DFT results

| Formula | Symmetry | Functional | Remark | Compression modulus [GPa] |
|---|---|---|---|---|
| K2CdBr4 | C2/m, No. 12 | GGA-PBEsol | - | 15 |
| CaNiSi3 | I4mm, No. 107 | GGA-PBEsol | - | 106 |
| BaCaCu | I4mm | PET-OMAD-S (machine-learned potential) | - | 21 |
| B4P2AsSb | P3m1, No. 156 | GFN1-xTB (tight binding) | - | 149 |
| ordered BaSe0.8Te0.2 | I4/m, No. 87 | PET-OMat-S+D3(BJ) (machine-learned potential) | - | 36 |
| MnPt7 | Fm-3m, No. 225 | MACE-MPA-0 (machine-learned potential) | not the ground state | 244 |
| ordered MgSn0.5Ge0.5N2 | Pmn2_1, No. 31 | HSE | - | 151 |
| ordered Mg0.25Cd0.5Hg0.25S | P3m1, No. 156 | PET-MAD-S 1.6+D3(BJ) (machine-learned potential) | - | 61 |
| MoCo2NiAl2 | I4mm, No. 107 | GGA-PBEsol | - | 211 |
| GaIn4BAs6 | Cm | GGA-PBEsol | - | 62 |
| ordered Ge3.5Si2.5C | R3m, No. 160 | GGA-PBEsol | - | 90 |
| LaAuOS | Cmme, No. 67 | GGA-PBEsol | - | 85 |